Calculated properties

Crystal; Symmetry; Case; Theory; Remark; Result; experiment
InMnAgS3; P1; ε_biax = +2% in the (001) plane; DFT (PBEsol); -; "ω_max(Γ) of the simulation cell 325.2 cm-1; maximum site-projected spin moment 4.000 μ_B; ΔE vs. the undeformed cell 4.514 meV atom⁻¹; mean biaxial stress (tension positive) 1.622 GPa"; -
MgPtPdSi; F-43m; -; DFT (PBEsol); -; mean atomic volume 14.3 Å^3/atom; -
rhombohedral AlLaO3; -; -; DFT-LDA; -; calculated band-gap energy 3.79 eV; band gap = 5.6 eV (perovskite)
AlW; I41/amd; -; r²SCAN+D3(BJ)-ATM; doubtful; "electronic density of states near the Fermi level (within about 0.4 eV) 0.276 states/eV per atom; structural energy difference relative to the P4/nmm form 48.74 meV atom⁻¹"; -
Ca5BaSi2O2; Imm2; -; DFT-LDA; doubtful: it includes the strain energy of another functional's geometry; ΔH_f -1.56 eV per atom; -
Sn2MgBaTe4; P2/m; -; DFT (PBEsol); -; B_0 41 GPa; -
Sr2RaSe3; P-3m1; ε_biax = +1% in the (11-20) plane; HSE06+BSE; -; index of refraction n at a wavelength of 589 nm accounting for electron-hole attraction 2.563; -
In3TlH4Te4; P1; -; DFT (PBEsol); -; directionally averaged hole effective mass (harmonic mean) 2.566 mₑ; -